First-principles data

* ordered W0.5Mo0.5 in Cmme, +1.6% biaxial strain in (001), no Poisson relaxation: EAM (force field) lowest optical phonon at the zone centre (negative if imaginary) 100.7 cm⁻¹
* ZrSSe, atomically thin sheet: DFT-PBE ionization energy 5.82 eV
* Ga3AlP3As in Cm, under biaxial strain of +1% in the (001) plane: DFT-PBE volume 21.8 Å³/atom
* InGa5P5Sb in P3m1: MACE-MPA-0 (machine-learned potential) (remark: without LO-TO splitting) highest zone-center phonon frequency 356 cm-1
* ZrReS3Te in P3m1, under biaxial strain of +2.4% in the (0001) plane: optB88-vdW calculated band gap 0.00 eV
* ordered GaSe0.5S0.5, atomically thin sheet: PET-OMat-S (machine-learned potential) (remark: without LO-TO splitting) highest zone-center phonon frequency 321 cm-1
* Mo2CoNiSi2 in R-3m, +0.75% uniaxial strain parallel to [11-20]: DFT-PBEsol lattice constant c 18.70 Å, density 7.091 g/cm³, mean distance to the nearest neighbour 2.372 Å, shortest distance from Ni to its first shell of neighbours 2.364 Å, longest distance from Ni to its first shell of neighbours 2.417 Å, mean transverse strain -0.286 %
* ZnGeN2 in R3m: DFT-PBE shear modulus (Hill average) 73.73 GPa, Young's modulus (Hill average) 189.0 GPa, elastic constant C11 259.6 GPa, elastic constant C12 107.4 GPa, elastic constant C13 69.55 GPa, elastic constant C33 288.9 GPa
* CuP2SbSe6 in C2: MACE-MPA-0+D3(BJ) (machine-learned potential) formation energy -0.13 eV/atom
* ordered FeS0.25Te0.75 in P4mm: PBE+D3(BJ) density of states within about 0.2 eV of the Fermi level 0.682 states/eV per atom, spin polarisation near the Fermi level -6.76 %, largest spin moment on one atom 1.928 μB, energy relative to the Pmm2 structure -20.88 meV/atom
* Ag2CO3 in P63/mmc, on the lattice of Na2CO3: DFT-r2SCAN (remark: doubtful) hole mass (harmonic mean over directions) 1.426 m_e
* TiBiCo2O6 in R3: PET-OMat-S (machine-learned potential) volume 11.3 Å³/atom